Computed values

Within r2SCAN, an O atom (bonded to 2 Ga and 1 Zn; 3.69 Å from the defect) at interstitial H (charge -1; as a hydroxyl; nearest metals Ga at 2.5 Å, In at 2.7 Å, Zn at 3.0 Å, In at 3.4 Å and In at 3.5 Å) in melt-quenched amorphous InGaZnO4 (quench rate 270 K/ps) (remark: such values missed their lab check; a learned potential made the glass; it may ionize in a larger cell; metals trap two of the electrons, and in HSE06 such forms are almost never as stable as charge +1) is found to have a quadrupole coupling C_Q of ¹⁷O of 4.58 MHz and a field-gradient asymmetry η of 0.41.
Within rev-vdW-DF2, the reaction SiHCl3* → SiCl3* + H* on Si-terminated tetragonal WSi2(112) is found to have a Si-H distance in the transition state (breaking bond) of 1.60 Å, a magnitude of the transition state's imaginary frequency (rigid slab) of 100 cm-1, a net Bader charge on the adsorbate in the transition state of -0.36 e and a zero-point correction to the forward barrier of -0.07 eV.
Within PBEsol ΔSCF on r²SCAN+rVV10 geometries, a C atom (in C7H10Pt; bonded to H, 2 C and Pt) of reacted Pt(MeCp)Me3 (split into C7H10Pt (on Co) and 2 × CH3 (on Co)) on clean Co(0001) surface (surface coverage 1.19 nm⁻²) (remark: its lab check passed, but had no case like this; other products may be lower) is found to have a core-level C 1s binding energy (from the Fermi level, calibrated to one measured line) of 284.30 eV.
The reaction HfCp(NMe2)3 → C11H22HfN3* + H* (by C-H scission; HfCp(NMe2)3 = (cyclopentadienyl)tris(dimethylamido)hafnium) at a full inhibitor layer of methanethiol (bound by MeSH → CH3S* + ½ H2; 6.3 per nm²) on bare Ru(0001) (1.57 nm² cell) was studied in optB88-vdW//r²SCAN+rVV10 (remark: not checked against measurements; a product has no bond to the surface, and might desorb; the inhibitors move aside, over an unknown barrier), where its reaction energy (from the separated reactants to the adsorbed products) equals 0.73 eV.
the gas-phase oxidative addition Ru(cod)(CO)2 + H2 → RuH2(cod)(CO)2 (cod: 1,5-cyclooctadiene) was studied in transition-state theory with Eckart tunneling on PBE0-D3(BJ)//ωB97X-D3(BJ) (remark: the same calculation in ωB97M-V missed its lab check on rates; in ωB97M-V at 300 °C it's limited by collisions, so only an upper bound; overstated, as the saddle lies below the reactants; may be far slower at low pressure), where its log10 of the rate constant in cm³ molecule⁻¹ s⁻¹ (100 °C, high-pressure limit) equals -8.8, its log10 of the rate constant in cm³ molecule⁻¹ s⁻¹ (200 °C, high-pressure limit) equals -8.8, its log10 of the rate constant in cm³ molecule⁻¹ s⁻¹ (300 °C, high-pressure limit) equals -8.8 and its log10 of the rate constant in cm³ molecule⁻¹ s⁻¹ (400 °C, high-pressure limit) equals -8.9.
Within RPBE//r²SCAN+rVV10, the removal of one surface atom as SiBr2(g) on Si(100)-p(2×2) + 3.4 HBr/nm², adsorbed on the bare buckled-dimer surface (lateral cell area of 1.18 nm²) (remark: not checked against measurements; an upper bound) is found to have a removal energy (at the easiest site found, with any ligands taken from the surface) of 4.72 eV.
Within LDA on r²SCAN+rVV10 geometries, a free-standing (11-20) film of 6 cation layers cut from α (corundum, R-3c) Ga2O3 (indexed on a 5.0 × 5.0 × 13.4 Å cell, with 2 HF taken up on each face per 39 Å² cell) (remark: not checked against measurements; sensitive to the arrangement of H) is found to have a magnitude of the difference between its faces' vacuum levels of 0.00 eV.
Within r²SCAN+rVV10, acetylacetone (enol) adsorbed on amorphous Si2N2O with 1.7 NH2, 3.4 OH and 3.4 NH per nm² (adsorbed as the whole molecule, 0.85 per square nanometre) (remark: one small patch, and a learned potential made the glass; the surface is metastable, as it has a lower form) is found to have a shortest hydrogen bond (O-H···O, from the surface's H to the acceptor) of 1.85 Å, a largest change in O-H bond length on adsorption of -0.011 Å and a largest change in C-O bond length on adsorption of 0.010 Å.
Within r²SCAN+rVV10, Y-substituted polar orthorhombic HfO2 with Y on 6.25% of cation sites and 1.56% of the O sites vacant to compensate it (film orientation (001), 0% biaxial strain, Hf30Y2O63 simulation cell, one quasi-random structure) (remark: not checked against measurements) is found to have a calculated band gap (counting any defect levels) of 3.82 eV.
Within a mean-field microkinetic model on optB88-vdW//rev-vdW-DF2 (worse than guessing on published processes), molybdenum thermal ALD on the Mo(110) surface by alternating MoO2I2 and HCOOH pulses (doses: 10 Pa for 2 s then 100 Pa for 10 s, with 5 s purges) (remark: this model missed its lab check; saturation is unsure, as dense layers rebuild the surface; no growth of Mo; that may be false, as this functional puts deposition too far uphill) is found to have a net Mo growth per cycle (100 °C) of 0.00 atoms/nm².
the vanadium–tellurium neutral-atom pair in isolation (ΔE = E_pair − ΣE_atom, lowest electronic state identified) was studied in scalar-relativistic CCSD(T) (remark: not checked against measurements), where its interaction energy (0.9 Å apart) equals 259.4 eV, its interaction energy (1 Å apart) equals 173.1 eV, its interaction energy (1.1 Å apart) equals 114.9 eV, its interaction energy (1.2 Å apart) equals 74.84 eV, its interaction energy (1.3 Å apart) equals 49.38 eV and its interaction energy (1.4 Å apart) equals 32.31 eV.
Within r2SCAN, an O atom (bonded to 2 In and 1 Zn; to 2 In and 2 Zn without the defect; 3.15 Å from the defect) at an O vacancy holding one H (charge +1; as H on metal; the missing O was bonded to 1 In, 1 Ga and 2 Zn; nearest metals Ga at 1.8 Å, Zn at 2.0 Å, Zn at 2.4 Å, In at 2.6 Å and Zn at 3.5 Å) in a-InGaZnO (In:Ga:Zn = 2:1:3) (remark: not checked against measurements; a learned potential made the glass; without the cell's charged background, about 0.2 eV higher per unit of positive charge; with the core hole its sign may differ) is found to have an initial-state O 1s binding-energy shift (relative to its element's mean in the defect-free film) of -0.17 eV and an initial-state O 1s binding-energy shift (relative to the same atom without the defect) of 0.15 eV.
Within r²SCAN+rVV10, the reaction TaCl5 → TaCl4* + Cl* (dissociative adsorption) on W(110) clean surface (1.13 nm² slab cell) (remark: this method missed its lab check on barriers; no saddle was found) is found to have an activation barrier (from the start of the path) of 0.00 eV.
Within ωB97M-V//ωB97X-D3(BJ), BClI2⁻(g) → BI2⁻(g) + Cl(g) (remark: not checked against measurements) is found to have a dissociation energy at 0 K of 4.10 eV.
Within r²SCAN with HSE06 band edges, interstitial Fe in zinc-blende GeSi in F-43m (remark: a lower state may be missing; such peaks were too low in GaN) is found to have an emission peak if radiative (electron capture at charge +1) of 0.67 eV.
F_i diffusion in N1 Ti2 in #136 (at the highest-energy saddle point for 3D diffusion, F coordinated by 4 Ti and 3 N) was studied in r2SCAN, where its vibrational energy ħω of F in the fixed host (lower of two modes across the path) equals 71 meV and its vibrational energy ħω of F in the fixed host (higher of two modes across the path) equals 84 meV.
the reaction Rh(acac)(CO)2* + O* → Rh(CH3C(O)CHC(CH2)O)(CO)2* + OH* on Rh(111) precovered with 7.6 O per nm² (1.57 nm² cell, acac: acetylacetonate) was studied in rev-vdW-DF2 (remark: this method missed its lab check on clean surfaces' barriers; the layer rearranges into a higher form than its reference, and a lower one may exist; the search may have missed a lower arrangement of the layer), where its activation barrier from the separately adsorbed reactants equals 0.93 eV.
XeF2 over fluorinated rutile TiO2(110) bearing F at 5.2 nm⁻² in terminal and 5.2 nm⁻² in bridging sites (adsorbed as the whole molecule, 0.87 per square nanometre) was studied in RPBE-D3//r²SCAN+rVV10 (remark: not checked against measurements; depends on the slab's thickness; the surface is metastable, as it has a lower form), where its adsorption energy (negative if bound) equals -0.19 eV.
Within r2SCAN, the (C_Al–O_i) defect complex in alpha-Al2O3 (charge +2, C1 symmetry, local vibrational mode: the highest of 5) (remark: its lab check passed, but had no case like this) is found to have a harmonic wavenumber of 1151 cm-1, a harmonic wavenumber (¹³C in place of ¹²C at the defect's C) of 1119 cm-1, a harmonic wavenumber (¹⁸O in place of ¹⁶O at the defect's O) of 1150 cm-1 and a harmonic wavenumber (¹⁸O in place of ¹⁶O at an O 1.37 Å from the defect's C) of 1144 cm-1.
Within PBEsol, zirconium atoms randomly occupying silicon lattice sites in Si2 Zr1 in #63 (9% of Si sites, equivalent to 5.9 per 100 total lattice sites) (remark: the lattice partly rebuilt itself on relaxing) is found to have a typical distance from Zr to the nearest Zr of 2.97 Å, a typical distance from Zr to the nearest Si of 2.67 Å and a typical distance from Si to the nearest Si of 2.46 Å.
the reaction [Co(H2O)6]²⁺(aq) + Br⁻(aq) ⇌ [CoBr(H2O)5]⁺(aq) + H2O was studied in LC-ωPBE-D3(BJ)/SMD//B3LYP-D4 with no outer waters (remark: the same calculation in ωB97M-V/SMD missed its lab check; the method's mean absolute error on like measurements is 8.8 log units), where its log10 of the binding constant at 25 °C equals 6.0.
the second transition state in the aqueous cleavage of the Si-O bond of Si(OH)2(O⁻)-OSiH3 (a cluster model of SiO2 in an alkali) by water (helped by H3PO4) (3 further explicit waters, etchant at 1 mol/L, associative path; at this point: H transfer) was studied in ωB97M-V/SMD//B3LYP-D4, where its Si-O Wiberg bond order (bond to the leaving group) equals 0.56, its intrinsic atomic orbital charge on the central Si equals 1.87 e and its intrinsic atomic orbital charge on the leaving O equals -1.04 e.
Within scalar-relativistic r²SCAN, the strontium–lead neutral-atom pair in isolation (ΔE = E_pair − ΣE_atom, lowest electronic state identified) (remark: not checked against measurements) is found to have an interaction energy (0.8 Å apart) of 720.6 eV, an interaction energy (0.9 Å apart) of 446.6 eV and an interaction energy (1 Å apart) of 284.8 eV.
Within transition-state theory on r²SCAN+rVV10, one HCl molecule in amorphous Si46N32C26H28 (SiCN:H, [H] = 21 at.%) (remark: not checked against measurements; the glass is a bond-switching model; for the intact gas, which may also react with the glass; may be too low, as a cell with no path isn't counted; uncertain by an order of magnitude or more; a real film may be far more permeable) is found to have a log10 of the permeability in mol/(m s Pa) (dilute gas, 200 °C, median from one cell) of -24.6 and a log10 of the permeability in mol/(m s Pa) (dilute gas, 400 °C, median from one cell) of -21.7.
The initial uptake of (benzene)(1,3-cyclohexadiene)ruthenium after the inhibitor bis(dimethylamino)dimethylsilane (100 Pa; a layer with a one-molecule gap in each cell wherever it stays) on bare TiN(100) versus amorphous Si3N4 with 4.3 NH2 and 4.3 NH per nm² (precursor at 10 Pa) was studied in transition-state theory on r²SCAN+rVV10 (no better than guessing on published processes) (remark: this method missed its lab check on sticking probabilities; first steps on ideal surfaces, not a film's selectivity; one patch of a glass that a learned potential made; the limits are for a further step that takes 1 s or no time; the slab has a lower form; this approach missed its lab check on selectivity; uptake on Si3N4 may be too low; uptake on TiN(100) is rough), where its lower limit of log10 of the uptake rate on TiN(100) over that on Si3N4 (150 °C) equals 14.7, its lower limit of log10 of the uptake rate on TiN(100) over that on Si3N4 (250 °C) equals 11.9, its lower limit of log10 of the uptake rate on TiN(100) over that on Si3N4 (350 °C) equals 12.2, its upper limit of log10 of the uptake rate on TiN(100) over that on Si3N4 (150 °C) equals 19.3, its upper limit of log10 of the uptake rate on TiN(100) over that on Si3N4 (250 °C) equals 18.4 and its upper limit of log10 of the uptake rate on TiN(100) over that on Si3N4 (350 °C) equals 19.8.
H2 adsorbed on a full inhibitor layer of bis(dimethylamino)dimethylsilane (bound by SiMe2(NMe2)2 + H* → SiC4H12N* + C2H7N; 2.0 per nm²) on β-Si3N4(0001) with 6.0 OH and 6.0 NH per nm² (1.50 nm² cell) was studied in r²SCAN+rVV10 (remark: the slab has a lower form), where its change in the cell's dipole moment on adsorption (positive if its positive end points outward) equals 0.01 e Å, its zero-point correction to the adsorption energy equals 0.02 eV and its harmonic entropy of adsorption (250 °C, 1 bar) equals -37 J/(mol K).
Interstitial C in wurtzite AlN in P63mc (charge +4, C3v symmetry, local vibrational mode: the 2nd highest of 2, mostly of atoms other than the defect's C) was studied in RPBE at r²SCAN's lattice, where its harmonic wavenumber equals 934 cm-1.
Within B2GP-PLYP-D3(BJ)//ωB97X-D3(BJ), gaseous CrO2H2 (name: dihydridodioxochromium) (remark: not checked against measurements; the double hybrid and the other functionals disagree; spin-contaminated) is found to have a vertical ionization energy of 14.30 eV, an adiabatic ionization energy (the cation is rearranged) of 9.88 eV, an adiabatic electron affinity of 2.23 eV and an anion vertical detachment energy of 2.53 eV.
gaseous SnH2(iPr)⁻ (singlet, anion of: dihydrido(isopropyl)tin) was studied in ωB97X-D3(BJ), where its zero-point energy equals 2.824 eV.
Within transition-state theory on r²SCAN+rVV10, the reaction Si (adatom) + Al (top layer) → Si (top layer) + Al (adatom) (an adatom's exchange into the top layer) on AlN(11-20) surface without adsorbates (1.07 nm² slab cell) (remark: not checked against measurements; its electronic state is in doubt) is found to have a log10 of the rate constant of crossing the barrier in s⁻¹ (1100 °C) of 7.5, a log10 of the rate constant of crossing the barrier in s⁻¹ (1350 °C) of 8.4 and a log10 of the rate constant of crossing the barrier in s⁻¹ (1600 °C) of 9.1.
The (Al_Hf–Si_Hf) defect complex in ferroelectric orthorhombic HfO2 (charge -3, C1 symmetry, local vibrational mode: the 2nd highest of 2) was studied in r2SCAN (remark: its lab check passed, but had no case like this; may lie within the host's longitudinal optical band), where its harmonic wavenumber equals 819 cm-1 and its harmonic wavenumber (³⁰Si in place of ²⁸Si at the defect's Si) equals 815 cm-1.
Within r2SCAN, polar orthorhombic (Pca21) Hf0.5Zr0.5O2 with Si on 6.25% of the cation sites (Hf15Zr15Si2O64 SQS (one configuration), (111) film, in-plane strain 0% biaxial, single domain, long axis labelled 1, polarization axis labelled 3 with its sense taken from the fluorite parent) (remark: not checked against measurements) is found to have a piezoelectric constant d33,f of a clamped film (along its normal) of -6.59 pm/V.